an extra O atom in amorphous Ta50C25N25 (in one cell, at the most stable site, with nearby atoms Ta 1.98, Ta 1.99, Ta 2.17 Å away, without zero-point energy) was studied in PBEsol on rescaled r2SCAN geometries (remark: not checked against measurements; a learned potential made the glass), where its solution energy per atom at the most stable site relative to triplet O₂ gas equals -4.02 eV.

Within r2SCAN, an extra O atom in amorphous Ru70Ta30 (in one cell, at the most stable site, with nearby atoms Ta 2.06, Ta 2.07, Ta 2.13, Ru 2.14, Ru 2.23 Å away, without zero-point energy) (remark: not checked against measurements; a learned potential made the glass) is found to have a solution energy per atom at the most stable site relative to triplet O₂ gas of -2.43 eV.

Within r2SCAN, an extra F atom in amorphous MoN (in one cell, at the most stable site, with nearby atoms Mo 2.14, Mo 2.16, N 2.53 Å away, without zero-point energy) (remark: not checked against measurements; a learned potential made the glass) is found to have a ΔE_sol per atom from F₂(g) at the lowest-energy site of -3.51 eV.

a single F atom inserted into amorphous WN (in one cell, at the most stable site, with nearby atoms W 2.04, W 2.04, N 2.32, N 2.34 Å away, without zero-point energy) was studied in PBEsol on rescaled r2SCAN geometries (remark: not checked against measurements; a learned potential made the glass), where its ΔE_sol per atom from F₂(g) at the lowest-energy site equals -2.60 eV.

Within r2SCAN, a single H atom inserted into amorphous Ti₃₅Si₂₂N₄₃ (mean across simulation boxes, uncorrected for zero-point motion) (remark: not checked against measurements; a learned potential made the glass) is found to have a ΔE_sol per atom from H₂(g) at the lowest-energy site of -0.38 eV.

a single N atom inserted into amorphous WN (in one cell, at the most stable site, with nearby atoms W 2.00, W 2.09, W 2.17, W 2.23, W 2.33 Å away, without zero-point energy) was studied in RPBE on rescaled r2SCAN geometries (remark: not checked against measurements; a cell of the glass isn't fully settled; a learned potential made the glass), where its ΔE_sol per atom from N₂(g) at the lowest-energy site equals -0.10 eV.

Within RPBE on rescaled r2SCAN geometries, a single Cl atom inserted into amorphous WSi₂ (in one cell, at the most stable site, with nearby atoms W 2.38, W 2.45, Si 2.92 Å away, without zero-point energy) (remark: not checked against measurements; a site's energy may be too low, if the glass itself settled; a most stable site has a host atom moved to another place, and a lower one may have been missed; a learned potential made the glass) is found to have a ΔE_sol per atom from Cl₂(g) at the lowest-energy site of 1.12 eV.

an extra H atom in amorphous Ni50Zr50 (in one cell, at the most stable site, with nearby atoms Zr 2.03, Zr 2.05, Zr 2.11, Zr 2.12 Å away, without zero-point energy) was studied in RPBE on rescaled r2SCAN geometries (remark: the same calculation in r2SCAN missed its lab check on diffusion barriers; the glass itself settled at a site, which makes this unsure; a learned potential made the glass), where its ΔE_sol per atom from H₂(g) at the lowest-energy site equals -0.68 eV.

an extra O atom in amorphous Ru50Ta50 (in one cell, at the most stable site, with nearby atoms Ta 2.10, Ta 2.11, Ta 2.11, Ta 2.12, Ru 2.39 Å away, without zero-point energy) was studied in PBEsol on rescaled r2SCAN geometries (remark: not checked against measurements; a learned potential made the glass), where its solution energy per atom at the most stable site relative to triplet O₂ gas equals -3.22 eV.

Within PBEsol on rescaled r2SCAN geometries, a single H atom inserted into amorphous TiSi (one simulated sample, most stable site, local environment of Ti at 1.86, 1.89, 1.92 and 1.93 Å, neglecting zero-point motion) (remark: not checked against measurements; a learned potential made the glass) is found to have a ΔE_sol per atom from H₂(g) at the lowest-energy site of -0.65 eV.

Within RPBE on rescaled r2SCAN geometries, a single H atom inserted into amorphous Ti₆₀Ni₄₀ (one simulated sample, most stable site, local environment of Ti at 1.89, 1.90, 1.90 and 1.94 Å, neglecting zero-point motion) (remark: the same calculation in r2SCAN missed its lab check on diffusion barriers; a learned potential made the glass) is found to have a ΔE_sol per atom from H₂(g) at the lowest-energy site of -0.60 eV.

Within r2SCAN, an extra O atom in amorphous Mo2C (in one cell, at the most stable site, with nearby atoms Mo 2.03, Mo 2.05, Mo 2.09, Mo 2.10 Å away, without zero-point energy) (remark: not checked against measurements; a learned potential made the glass) is found to have a solution energy per atom at the most stable site relative to triplet O₂ gas of -2.71 eV.

a single O atom inserted into amorphous WN (one simulated sample, most stable site, local environment of W at 2.08, 2.10, 2.12 and 2.18 Å, neglecting zero-point motion) was studied in PBEsol on rescaled r2SCAN geometries (remark: not checked against measurements; a learned potential made the glass), where its solution energy per atom at the most stable site relative to triplet O₂ gas equals -2.74 eV.

Within PBEsol on rescaled r2SCAN geometries, a single O atom inserted into amorphous W₂C (one simulated sample, most stable site, local environment of W at 2.04, 2.07, 2.09 and 2.10 Å, neglecting zero-point motion) (remark: not checked against measurements; a learned potential made the glass) is found to have a solution energy per atom at the most stable site relative to triplet O₂ gas of -1.90 eV.

a single N atom inserted into amorphous WSi₂ (in one cell, at the most stable site, with nearby atoms Si 1.87, Si 1.87, Si 1.92, W 2.16, W 2.17 Å away, without zero-point energy) was studied in PBEsol on rescaled r2SCAN geometries (remark: not checked against measurements; a learned potential made the glass), where its ΔE_sol per atom from N₂(g) at the lowest-energy site equals -1.04 eV.

a single O atom inserted into amorphous Ta₂N (single structural model, most stable position, neighboring tantalum atoms at 1.99, 2.14 and 2.36 Å, no zero-point correction) was studied in RPBE on rescaled r2SCAN geometries (remark: not checked against measurements; a most stable site has a host atom moved to another place, and a lower one may have been missed; a learned potential made the glass), where its solution energy per atom at the most stable site relative to triplet O₂ gas equals -3.35 eV.

Within r2SCAN, a single H atom inserted into amorphous Ta₂N (single structural model, most stable position, neighboring tantalum atoms at 1.96, 1.97 and 2.02 Å, no zero-point correction) (remark: not checked against measurements; a learned potential made the glass) is found to have a ΔE_sol per atom from H₂(g) at the lowest-energy site of -0.49 eV.

Within RPBE on rescaled r2SCAN geometries, a single Cl atom inserted into amorphous Ta₄N₅ (in one cell, at the most stable site, with nearby atoms Ta 2.52, Ta 2.54, N 2.65, N 2.65, N 2.73, Ta 2.73, Ta 2.96, Ta 3.17, Ta 3.20 Å away, without zero-point energy) (remark: not checked against measurements; the glass itself settled at a site, which makes this unsure; a most stable site has a host atom moved to another place, and a lower one may have been missed; a learned potential made the glass) is found to have a ΔE_sol per atom from Cl₂(g) at the lowest-energy site of 0.02 eV.

a single N atom inserted into amorphous W₂N (one simulated sample, most stable site, local environment of W at 2.02, 2.08, 2.09 and 2.09 Å, neglecting zero-point motion) was studied in RPBE on rescaled r2SCAN geometries (remark: not checked against measurements; the glass itself settled at a site, which makes this unsure; a learned potential made the glass), where its ΔE_sol per atom from N₂(g) at the lowest-energy site equals -0.89 eV.

Within r2SCAN, an extra N atom in amorphous Ta4N5 (in one cell, at the most stable site, with nearby atoms Ta 1.98, Ta 1.99, Ta 2.05, Ta 2.07 Å away, without zero-point energy) (remark: not checked against measurements; a learned potential made the glass) is found to have a ΔE_sol per atom from N₂(g) at the lowest-energy site of -1.78 eV.

Within r2SCAN, a single Cl atom inserted into amorphous Ta₃₆Si₁₄N₅₀ (in one cell, at the most stable site, with nearby atoms Ta 2.49, Si 2.63, N 2.67, N 2.73, N 2.74, N 2.78, Ta 2.79, N 2.83, N 2.84, Ta 2.84 Å away, without zero-point energy) (remark: not checked against measurements; the glass itself settled at a site, which makes this unsure; a learned potential made the glass) is found to have a ΔE_sol per atom from Cl₂(g) at the lowest-energy site of -0.30 eV.

a single H atom inserted into amorphous Ti₃₇Al₂₇C₃₆ (one simulated sample, most stable site, local environment of Ti at 1.92, 1.99, 2.03 and 2.22 Å, neglecting zero-point motion) was studied in RPBE on rescaled r2SCAN geometries (remark: not checked against measurements; a learned potential made the glass), where its ΔE_sol per atom from H₂(g) at the lowest-energy site equals -0.08 eV.

a single O atom inserted into amorphous Al₆₀Ti₄₀ (one simulated sample, most stable site, local environment of Ti at 1.96, 1.96, 1.98 and 1.99 Å, neglecting zero-point motion) was studied in PBEsol on rescaled r2SCAN geometries (remark: not checked against measurements; a learned potential made the glass), where its solution energy per atom at the most stable site relative to triplet O₂ gas equals -4.74 eV.

a single O atom inserted into amorphous Ta₃₆Si₁₄N₅₀ (in one cell, at the most stable site, with nearby atoms Ta 2.10, Ta 2.12, Ta 2.13, N 2.36, Ta 2.42 Å away, without zero-point energy) was studied in RPBE on rescaled r2SCAN geometries (remark: not checked against measurements; the glass itself settled at a site, which makes this unsure; a cell of the glass isn't fully settled; a learned potential made the glass), where its solution energy per atom at the most stable site relative to triplet O₂ gas equals -3.21 eV.

an extra O atom in amorphous TiSi (in one cell, at the most stable site, with nearby atoms Ti 2.02, Ti 2.03, Ti 2.10, Ti 2.17, Ti 2.23 Å away, without zero-point energy) was studied in r2SCAN (remark: not checked against measurements; a site's energy may be too low, if the glass itself settled; a learned potential made the glass), where its solution energy per atom at the most stable site relative to triplet O₂ gas equals -3.97 eV.

Within r2SCAN, an extra H atom in amorphous TaN (in one cell, at the most stable site, with nearby atoms Ta 1.90, Ta 1.94, Ta 1.98 Å away, without zero-point energy) (remark: not checked against measurements; a learned potential made the glass) is found to have a ΔE_sol per atom from H₂(g) at the lowest-energy site of -0.31 eV.

Within RPBE on rescaled r2SCAN geometries, a single F atom inserted into amorphous Ta₃₆Si₁₄N₅₀ (mean across simulation boxes, uncorrected for zero-point motion) (remark: not checked against measurements; a cell of the glass isn't fully settled; a learned potential made the glass) is found to have a ΔE_sol per atom from F₂(g) at the lowest-energy site of -3.35 eV.